Simulation summary

CaCo2Mn2O8 [Imm2]
functional: r2SCAN+U
ΔEf: -1.76 eV atom⁻¹

Mo5As4 [I4/m]
functional: r2SCAN meta-GGA
ΔEf: -0.32 eV atom⁻¹

Cd6PtO8 [Fm-3m]
functional: r2SCAN meta-GGA
ΔEf: -1.16 eV atom⁻¹

YSc(BO3)2 [R-3]
functional: HSE06 hybrid DFT
ΔEf: -3.21 eV atom⁻¹

Ga4GeSb2Se [I-4]
functional: r2SCAN meta-GGA
ΔEf: -0.28 eV atom⁻¹

Hg₅Pb [Pmmn, #59]
functional: DFT (PBEsol)
ΔEf: 0.00 eV atom⁻¹

Na₂NbO₂(AsO₄) [C2/c, #15]
functional: r2SCANh
ΔEf: -2.22 eV atom⁻¹

Pd3Pt2 [I4/mmm]
functional: r2SCAN meta-GGA
ΔEf: -0.03 eV atom⁻¹

TaNb₂Mo₂ [I4/mmm, #139]
functional: r2SCAN meta-GGA
ΔEf: -0.15 eV atom⁻¹

Pt3ZnB [Cmcm]
functional: r2SCAN meta-GGA
ΔEf: -0.34 eV atom⁻¹

SrO₂ (strontium peroxide) [Immm, #71]
functional: r2SCAN meta-GGA
ΔEf: -2.08 eV atom⁻¹
lab value: SrO2 (I4/mmm): formation enthalpy -633.4 kJ/mol (298 K)

Sc₄C₂S [R3̄m, #166]
functional: r2SCAN meta-GGA
ΔEf: -1.14 eV atom⁻¹

Zr₃Se [P4₂/n, #86]
functional: r2SCAN+D4
ΔEf: -0.80 eV atom⁻¹

Zn4B6O13 [I-43m]
functional: r2SCAN meta-GGA
ΔEf: -2.29 eV atom⁻¹

orthorhombic chromium vanadate
functional: r2SCAN meta-GGA
ΔEf: -2.52 eV atom⁻¹

L10 MnIr [P4/mmm, #123]
functional: r2SCAN meta-GGA
ΔEf: -0.47 eV atom⁻¹

Sr₂SiO₃Cl₂ [I4/m, #87]
functional: r2SCAN meta-GGA
ΔEf: -3.13 eV atom⁻¹

YCuIn₂ [I4/mmm, #139]
functional: r2SCAN+rVV10
ΔEf: -0.46 eV atom⁻¹

WTe2 [Pmn21]
functional: vdW-DF3-opt2
ΔEf: -0.08 eV atom⁻¹
lab value: formation enthalpy -38 kJ/mol (single crystal, 298.15 K, fluorine combustion calorimetry)

Pb₃Cu₆ZnFe₂S₁₂ [I4̄, #82]
functional: r2SCAN meta-GGA
ΔEf: -0.43 eV atom⁻¹

Ca₆AuGa [P2₁/m, #11]
functional: r2SCAN meta-GGA
ΔEf: -0.39 eV atom⁻¹

LaMoO₃ [Pnma, #62]
functional: r2SCAN+U
ΔEf: -2.96 eV atom⁻¹

defect chalcopyrite zinc gallium telluride [I4̄, #82]
functional: HSE06 hybrid DFT
ΔEf: -0.50 eV atom⁻¹

Th₃OsTe₂ [Pnma, #62]
functional: HSE06 hybrid DFT
ΔEf: -1.08 eV atom⁻¹